Calculated properties

## amorphous InGaZnO4 (cooled at 3 K/ps), O atom (bonded to 2 Ga and 2 Zn; 2.78 Å from the defect) at an O vacancy holding two H (charge +2; as one H on metal and a hydroxyl; the missing O was bonded to 1 In, 1 Ga and 2 Zn; nearest metals Ga at 1.9 Å, Zn at 2.1 Å, Zn at 2.5 Å, In at 2.6 Å and Ga at 3.5 Å)
r2SCAN meta-GGA results
remark: such values missed their lab check; a learned potential made the glass; includes a lasting rearrangement of the glass
¹⁷O quadrupole coupling constant (C_Q): 4.70 MHz
η_Q: 0.16